When Al3 Ru4 Si1 in P4/mmm is calculated with r2SCAN meta-GGA, the bulk modulus is 236 GPa.
When Ca1 Cl8 Ir1 Na2 in P2/m is calculated with r2SCAN+rVV10, the energy above hull is 72 meV/atom, the cohesive energy is 3.52 eV/atom, the density is 3.15 g/cm³, the formation energy with spin-orbit coupling is -1.654 eV/atom and the cohesive energy with spin-orbit coupling is 3.45 eV/atom.
When Cs2 Ge1 O1 S1 Se1 in C2/m is calculated with r2SCAN+rVV10, the volume is 32 Å³ per atom.
We ran r2SCAN+rVV10 on C2H3CuO2 in P21/m and found that its density is 2.80 g/cm³.
We ran r2SCAN meta-GGA on Ba1 Mg5 Si2 in Immm and found that its interband ε2 (0.5 eV) is 29, its interband ε2 (0.75 eV) is 23, its interband ε2 (1 eV) is 23, its interband ε2 (1.25 eV) is 21, its interband ε2 (1.5 eV) is 20 and its interband ε2 (2 eV) is 25.
We ran r2SCAN+rVV10 on SrCa4Te5 in I4/mmm and found that its nearest neighbours (Ca–Te) is 3.15 Å and its nearest neighbours (Sr–Te) is 3.21 Å.
We ran r2SCAN meta-GGA on C15 YbNi2 and found that its mean spins with what they induce (Ni) is 0.31 μB.
We ran r2SCAN meta-GGA on As2 Ir1 La2 O2 Pd1 in P-4m2 and found that its states at the Fermi level is 0.44 per eV per atom.